{"compound": "AgVMoTeO8", "space_group": "C2, #5", "method": "DFT-r2SCAN", "atomic volume [Å3/atom]": 14}